Simulation summary

[r2SCAN] tetragonal ZrTiRu (space group #107): electrical resistivity at 300 K = 33.7 μΩ cm
[PBEsol] rhombohedral SrAgZnGa (space group #160), on the lattice of SrPdZnGa: electrical resistivity at 300 K = 26.6 μΩ cm
[PBEsol] orthorhombic NbWSnP (space group #44): electrical resistivity at 300 K = 21.4 μΩ cm
[PBEsol] hexagonal Y3IrZn2Al3 (space group #189): electrical resistivity at 300 K = 64.7 μΩ cm
[r2SCAN] Ta2Rh (space group I4/mcm), on the lattice of Ta2Co: electrical resistivity at 300 K = 39.3 μΩ cm
[r2SCAN] HfZrVN3 (space group P-6m2) (remark: doubtful): electrical resistivity at 300 K = 117.5 μΩ cm
[r2SCAN] tetragonal SrScPd2Al (space group #119): electrical resistivity at 300 K = 28.6 μΩ cm
[PBEsol] VZn2Ga (space group P4/mmm): electrical resistivity at 300 K = 8.2 μΩ cm